Simulation summary

At the r2SCAN+rVV10 level, CsAsS<sub>2</sub> (space group C2/c, #15) shows a mean energy of the filled sulfur 3p states measured from the valence band edge of -2.04 eV.

At the r²SCAN level, Al<sub>2</sub>Au<sub>2</sub>AgLa (space group P-3m1, #164) shows an Au–Al nearest-neighbor distance of 2.59 Å, an Ag–Al nearest-neighbor distance of 2.82 Å and a La–Au nearest-neighbor distance of 3.27 Å.

According to r²SCAN, Y2Au2Zn3 (space group C2/m) has a cell volume per atom of 19.5 Å³ per atom.

At the r²SCAN level, Zn<sub>2</sub>Ag<sub>2</sub>F<sub>7</sub> (space group P-1, #2) shows a density-of-states mass of conduction electrons of 6.6 m_e, an effective density of states in the conduction band at 300 K of 4.3e+20 cm^-3, a splitting between the lowest CB and the next like-spin CB of 2.65 eV, an opposite-spin CB edge relative to the overall CB minimum of 2.24 eV, a hole effective mass of 4.5 m_e and a hole density-of-states effective mass of 4.5 m_e.

According to r2SCAN+rVV10, TiLa<sub>3</sub>Sb<sub>5</sub> (space group P6<sub>3</sub>/mcm, #193) has a Ti–Sb nearest-neighbor distance of 2.85 Å, a shortest Sb–Sb distance of 3.14 Å and a La–Sb nearest-neighbor distance of 3.21 Å.

At the r²SCAN level, rutile ZnF<sub>2</sub> shows a main component V<sub>zz</sub> of the EFG tensor at Zn of 2.06 ×10²¹ V/m², a quadrupole asymmetry parameter for zinc of 0.07, a magnitude of the Zn quadrupole coupling constant of 6.08 MHz, a max. NQR freq. (Zn) of 1.82 MHz, a main component V<sub>zz</sub> of the EFG tensor at F of -8.38 ×10²¹ V/m² and a quadrupole asymmetry parameter for fluorine of 0.40.

At the r²SCAN level, ZnIrTiSc (space group F-43m, #216) shows a 400–700 nm absorption cross section per volume of a sphere in water in the small-particle limit of 16 μm²/μm³ and a 700–1350 nm absorption cross section per volume of a sphere in water in the small-particle limit of 5.1 μm²/μm³.

At the r2SCAN+U level, K<sub>2</sub>Mn(SO<sub>4</sub>)<sub>2</sub>·2H<sub>2</sub>O (space group P-1, #2) shows an effective hole mass along a direction 3 degrees from the crystallographic b axis of 1.9 m_e and a hole eff. mass (10° from bc-plane normal) of 12 m_e.

According to r²SCAN, Mg4Ir2B3 (space group C2/m) has a cell volume per atom of 14.2 Å³ per atom.

At the r²SCAN level, Al<sub>3</sub>Au<sub>6</sub>La<sub>2</sub> (space group R-3c, #167) shows a 400–700 nm absorption cross section per volume of a sphere in water in the small-particle limit of 19 μm²/μm³ and a 700–1350 nm absorption cross section per volume of a sphere in water in the small-particle limit of 5.3 μm²/μm³.

According to r²SCAN, Ti3Nb2MoB4 (space group Amm2) has a 11 component of the elastic stiffness tensor in Voigt notation of 421 GPa, a 12 component of the elastic stiffness tensor in Voigt notation of 126 GPa, a 13 component of the elastic stiffness tensor in Voigt notation of 129 GPa, a 22 component of the elastic stiffness tensor in Voigt notation of 455 GPa, a 23 component of the elastic stiffness tensor in Voigt notation of 129 GPa and a 33 component of the elastic stiffness tensor in Voigt notation of 404 GPa.

According to r²SCAN, Au<sub>2</sub>Cs<sub>3</sub>F (space group Cmcm, #63) has a conduction-band effective mass of 0.71 m_e.

At the r2SCAN+U level, NpZnO<sub>4</sub> (space group Cmmm, #65) shows a cell volume per atom of 12.3 Å³ per atom.

At the r²SCAN level, Ga<sub>4</sub>Ti<sub>3</sub> (space group I4/mmm, #139) shows an electronic density of states at the Fermi level N(E<sub>F</sub>) of 0.70 per eV per atom.

At the r²SCAN level, Hf<sub>4</sub>CNS<sub>2</sub> (space group P-3m1, #164) shows an average atomic basin volume of hafnium from Bader analysis of 12.4 Å3, an average atomic basin volume of carbon from Bader analysis of 14.2 Å3, an average atomic basin volume of nitrogen from Bader analysis of 12.3 Å3 and an average atomic basin volume of sulfur from Bader analysis of 20.4 Å3.

At the r²SCAN level, RuMg<sub>2</sub>Sc (space group P4mm, #99) shows a R(450 nm) of 57 %, a R(550 nm) of 47 %, a R(633 nm) of 48 % and a R(650 nm) of 48 %.

At the r²SCAN level, CoSc<sub>3</sub>As<sub>2</sub> (space group Pnma, #62) shows a Sc 3d projected DOS at the Fermi level (states/eV per Sc atom) of 0.43, a Co 3d projected DOS at the Fermi level (states/eV per Co atom) of 0.33, an As 4s projected DOS at the Fermi level (states/eV per As atom) of 0.003 and an As 4p projected DOS at the Fermi level (states/eV per As atom) of 0.048.

According to r2SCAN+rVV10, IrAc<sub>4</sub>Br<sub>5</sub> (space group Immm, #71) has a 400–700 nm absorption cross section per volume of a sphere in water in the small-particle limit of 11 μm²/μm³ and a 700–1350 nm absorption cross section per volume of a sphere in water in the small-particle limit of 12 μm²/μm³.

At the r²SCAN level, Rh2FeAl (space group P4/mmm) shows a worst-axis ρ<sub>0λ</sub> of 47.8 ×10⁻¹⁶ Ω m².

At the r²SCAN level, AlRu<sub>5</sub>Ta<sub>2</sub>B<sub>2</sub> (space group P4/mbm, #127) shows a calculated E<sub>gap</sub> of 0.00 eV.

According to r²SCAN, In<sub>4</sub>Ni (space group Im-3m, #229) (remark: metallic, and in good metals electrons carry most of the heat) has a Pugh's ductility index (B/G) of 2.46, a longitudinal wave velocity of 3.70 km/s, a sound velocity v<sub>T</sub> (shear mode) of 1.90 km/s, a Debye-averaged speed of sound of 2.13 km/s, a Debye temperature θ<sub>D</sub> of 224 K and a minimal lattice thermal conductivity (k<sub>min</sub>) of 0.52 W m⁻¹ K⁻¹.

At the r²SCAN level, Sr2Rh5Ga4 (space group Fmmm) shows an unscreened Drude plasma energy of 2.99 eV, a minimum unscreened plasma energy over polarizations of 2.17 eV, a lowest plasmon energy of 12.00 eV, a plasmonic FOM (−Re ε/Im ε) at 633 nm of 0.24, a solar absorptivity of the opaque material of 41 % and a luminous transmittance of a 10 nm thick film of 36 %.

At the r2SCAN+U level, MoBa<sub>2</sub>F<sub>7</sub> (space group P1, #1) shows an E<sub>form</sub> of -3.61 eV/atom.

According to HSE06, C<sub>14</sub>H<sub>13</sub>CuN<sub>5</sub>O<sub>2</sub> (space group P-1, #2) has a calculated smallest direct gap of 2.78 eV.